ZrNb3Fe8 (P-3m1) by r2SCAN+DMFT at 600 K with a fixed double counting, paramagnetic => paramagnet's gap by DMFT 0.0 eV, largest instantaneous local moment along one axis by DMFT 1.99 μB, paramagnet's largest lasting local moment along one axis by DMFT 0.84 μB
Mo2N3 (Cmc21), double counting: following, bands: r2scan, kelvin: 600 by r2SCAN+DMFT at 600 K, paramagnetic => paramagnet's gap by DMFT 0.0 eV, mass enhancement by DMFT 1.10, electronic heat capacity coefficient γ by DMFT, per formula unit 6.7 mJ/(mol K²), paramagnet's largest lasting local moment along one axis by DMFT 0.10 μB, largest instantaneous local moment along one axis by DMFT 1.68 μB